Simulation summary

PBE+D3(BJ) run on W2S3Se in Cm finished: direction-averaged hole mass mh (harmonic mean) = 0.680 m0
PBEsol run on ordered GeZr0.5Hf0.5O3 in Pmm2, No. 25 (remark: doubtful) finished: direction-averaged hole mass mh (harmonic mean) = 0.711 m0
PBEsol run on ZrMoO4 in P21 finished: shortest Mo–X distance (X in the first shell) = 1.977 angstrom, maximum distance from Mo to its first-shell neighbors = 2.163 angstrom
rigid-ion Morse (force field) run on Li8TiGeO8 in Amm2, No. 38 finished: volume = 10.0 Å³/atom
SevenNet-0 (machine-learned potential) run on hafnium aluminum carbide (Hf6AlC7) in R-3m, No. 166 finished: volume = 12.2 Å³/atom
PBEsol run on palladium mercury oxide (PdHgO2) in P21/c, No. 14 finished: volume = 14.5 Å³/atom
PBE run on vanadium cadmium carbide (V5Cd2C3) in R-3m, No. 166 finished: magnetization M = 0.00 μ_B/atom
PBE run on Ta3V8W in R3m, +1.2% biaxial strain in the (0001) plane finished: near-Fermi-level density of states (DOS, window half-width ≈ 0.4 eV) = 0.832 states/eV per atom, strain energy per atom = 2.999 meV atom⁻¹, average in-plane stress (tensile positive) = 2.906 GPa